Simulation summary

Within DFT (r2SCAN), CsNaHgF6 [P3m1] (remark: without LO-TO splitting) is found to have a top optical phonon of 464 cm⁻¹. Within HSE12s, D019 Ti3In (remark: without LO-TO splitting) is found to have a top optical phonon of 286 cm⁻¹. GaAlNSb [P3m1] was studied in hybrid DFT (HSE06) (remark: without LO-TO splitting), where its top optical phonon equals 757 cm⁻¹. Within DFT (PBEsol), ordered NaBr0.25Cl0.75 [Amm2] (fixed Ag4BrCl3 cell) (remark: without LO-TO splitting) is found to have a top optical phonon of 286 cm⁻¹.